| formula | symmetry | system | theory | mean distance to the nearest neighbour [Å] | distance between the film's outermost nuclei [Å] | shortest distance between two atoms [Å] |
|---|---|---|---|---|---|---|
| hcp Ag | P63/mmc | (0001) surface, 11.8 Å film | r2SCAN | 2.888 | 9.551 | 2.888 |